Calculated properties

The ligand transfer F* + HBr → Br* + HF, which hands Br to a top Ga atom (originally bonded to 5 F) on GaF3(01-12) at its fivefold site (2.01 nm² cell) was studied in HSE06-D3(BJ)//r2SCAN+rVV10 (remark: r2SCAN+rVV10 missed its lab check on barriers; a higher saddle may lie on the way; a lower path may exist; the saddle covers only a later part of the step), where its forward activation energy, relative to the initial state (IS) equals 0.77 eV, its transition-state energy relative to the separated reactants equals -0.31 eV and its overall barrier including desorption (largest rise from any state to a later one) equals 1.21 eV.

an intermediate of the gas-phase ligand exchange MoI4 + BCl3 → MoClI3 + BCl2I (triplet, with both the old and the new bonds) was studied in ωB97X-D3(BJ), where its entropy minus the summed entropies of the isolated reactants, all at 1 bar and 298 K equals -153.0 J/(mol K), its Hirshfeld partial charge summed over the first reactant's atoms equals 0.16 e and its total spin population on the atoms of the first reactant equals 1.94.

the reaction SiBrCl2* → SiBrCl* + Cl* on Si-terminated Mo5Si3(110) was studied in rev-vdW-DF2 (remark: this method missed its lab check), where its E_a from the adsorbed reactant equals 0.31 eV.

The point defect Bi_Si in α-quartz SiO₂ [P3₂21] (charge 0, spin 1/2, about C1 symmetry, nucleus: Si with 4 O at 1.59 to 1.63 Å, 1.62 Å from the atom with the most spin) was studied in HSE06 (remark: the isotropic part lacks core polarization), where its isotropic part of the ²⁹Si hyperfine tensor equals 8.86 MHz and its b(²⁹Si) (A∥ = a + 2b) equals -1.24 MHz.

the elementary step AlH₂F* + * → AlH₂* + F* on NiAl(100) with Al termination was studied in rev-vdW-DF2, where its breaking Al-F bond distance at the TS equals 3.10 Å, its ν_imag of the transition state (magnitude, slab frozen) equals 116 cm^-1, its q_ads(TS), net Bader charge equals -1.84 e and its ZPE correction to E_a,fwd equals -0.03 eV.

Within LAK on r2SCAN geometries, an O atom (bonded to 1 In, 1 Ga and 1 Zn; 2.82 Å from the defect) at an O vacancy holding one H (charge +1; as H on metal; the missing O was bonded to 1 In and 2 Ga; nearest metals Ga at 2.1 Å, In at 2.5 Å, Ga at 2.6 Å, Ga at 3.2 Å and Ga at 3.4 Å) in amorphous In-Ga-Zn oxide (In:Ga:Zn = 1:4:1) (remark: such values missed their lab check; a learned potential made the glass) is found to have an oxygen-17 quadrupolar coupling C_Q of 5.99 MHz.

The point defect Bi_Y in cubic Y₂O₃ (charge -1, spin 1/2, on the Y site with 6 O at a mean 2.28 Å, about C3 symmetry, nucleus: Y with 6 O at 2.19 to 2.38 Å, 3.56 Å from the atom with the most spin, mean of 3 alike) was studied in DD-PBE0 on HSE06 geometries (remark: this charge is never the stable one), where its Voronoi atomic spin population ρ equals 0.001 electrons.

The reaction 1/2 H2(g) → H(surface) on 7.5 H/nm² adsorbed on the initially bare 4H-SiC (112̄0) surface (in-plane supercell area: 1.07 nm2) was studied in HSE06//r2SCAN+rVV10 (remark: r2SCAN+rVV10 missed its lab check on metals), where its mean differential reaction energy over the range from zero to this coverage equals -1.29 eV and its average reaction energy from 3.7 per nm² to this coverage equals -1.30 eV.